{"formula": "MoSi2W", "sg": "P4mm, no. 99", "xc": "PET-OMAD-S (machine-learned potential)", "stiffness matrix element C44 [GPa]": 182.1, "Voigt-Reuss-Hill Poisson ratio ν_VRH": 0.246, "polycrystalline longitudinal sound velocity [km s⁻¹]": 6.308, "polycrystalline transverse sound velocity [km s⁻¹]": 3.660, "Debye temperature derived from elastic moduli [K]": 503.8}
{"formula": "YLu3S8", "sg": "P1", "xc": "DSH", "calculated VBM–CBM gap [eV]": 3.25}
{"formula": "In2N5PSi2Sr2", "sg": "P1, no. 1", "xc": "DSH", "calculated VBM–CBM gap [eV]": 2.83}
{"formula": "BiGe2O10Sb3", "sg": "P1, no. 1", "xc": "PBEsol", "average volume per atom [Å3/atom]": 14.4}
{"formula": "AlMg2NbO6", "sg": "Fm-3m, no. 225", "xc": "PBEsol", "remark": "without LO-TO splitting", "highest phonon wavenumber at q = 0 (without LO–TO splitting) [cm-1]": 941}
{"formula": "GeI6SbTl", "sg": "P312, no. 149", "xc": "HSE06", "calculated minimum direct band gap [eV]": 2.291}
{"formula": "CSSc2", "sg": "I-42d, no. 122", "xc": "LDA", "remark": "doubtful", "CBM effective mass [m₀]": 0.36}
{"formula": "Ba2S5Sb2", "sg": "P21/c, no. 14", "xc": "r²SCAN", "lowest zone-center optical phonon frequency (negative if imaginary) [cm-1]": -76.38, "mean clamped-ion dielectric constant": 6.750, "isotropically averaged refractive index n(λ → ∞)": 2.598}
{"formula": "Cu3GeN", "sg": "Pm-3m, no. 221", "xc": "PBEsol", "average volume per atom [Å3/atom]": 12.2}
{"formula": "As2BGa3N2", "sg": "Cm, no. 8", "xc": "PET-MAD-S 1.6 (machine-learned potential)", "average volume per atom [Å3/atom]": 14.6}
{"formula": "Sb3Sr", "sg": "C2/m, no. 12", "xc": "HSE06", "lowest zone-center optical phonon frequency (negative if imaginary) [cm-1]": 26.36}
{"formula": "Ca3SeTe2", "sg": "P-3m1, no. 164", "xc": "PBEsol", "ε(0)": 12.6}